First-principles data

crystal  system  method  remark  log10 of the desorption rate constant in s⁻¹ (200 °C)  log10 of the desorption rate constant in s⁻¹ (300 °C)  log10 of the desorption rate constant in s⁻¹ (400 °C)
iPr-dad adsorbed on Co/Si-terminated CoSi2(110)  iPr-dad: 1,4-diisopropyl-1,4-diazabutadiene  detailed balance with unit sticking on rev-vdW-DF2  this method missed its lab check on binding energies  -7.6  -2.7  0.6
TiI4* on TiSi2(131) (C54 phase, Si/Ti termination, cell with a < b < c)  -  detailed balance with unit sticking on rev-vdW-DF2  this method missed its lab check on binding energies; some starts fell apart, so it may be short-lived  -24.5  -17.2  -12.1